Calculated properties

Task: estimate the r²SCAN+U result for NaV2O5 (Pmmn) (element: Na).
Answer: average binding energy of the Na atoms 3.38 eV/atom, average voltage for complete sodium deintercalation 3.38 V, Na-induced volumetric strain with respect to the empty framework 8.8 %, ΔE vs. competing phases (all Na extracted) 8 meV atom⁻¹ and voltage averaged over the extraction of all sodium 3.38 V